DFT results

crystal & space group & case & functional & remark & result \\
\hline
ordered Sn0.25Si0.75 & P3m1 & +2.4% uniaxial strain parallel to [1-100] & r²SCAN & without LO-TO splitting & ω_max(Γ) 463 cm⁻¹ \\
Cs2InCuO2 (cesium indium copper oxide) & C2/m & constrained to the Cs2AgCuO2 lattice & GGA-PBE & - & calculated band gap 0.00 eV \\
HfSiO4 & P-42_1m & - & r²SCANh & - & calculated lowest direct bandgap 4.636 eV \\
Ta-Mo-Cd compound Ta2MoCd & Fm-3m & - & GGA-PBEsol & - & volume per atom 17.3 A^3/atom \\
MnFeCo & I4mm & +2.25% shear strain between [100] and [001] & MACE-MPA-0 (machine-learned potential) & - & strain-induced change in total energy 2.242 meV atom⁻¹; shear stress 2.850 GPa \\
CoCl2 (cobalt chloride) & - & ultrathin sheet, uniaxially strained by +1.5% along a shortest lattice vector, transverse dimensions unchanged & r²SCAN & - & calculated band gap 1.57 eV \\
YScBN3 & C2/m & - & GGA-PBE & doubtful & CBM effective mass 0.27 m_e \\
Fe3NiB4 (iron nickel boride) & Imm2 & ε_biax = -1.2% in the (010) plane & SevenNet-l3i5 (machine-learned potential) & - & strain-induced change in total energy 2.008 meV atom⁻¹; avg. in-plane stress (+ = tension) -3.510 GPa \\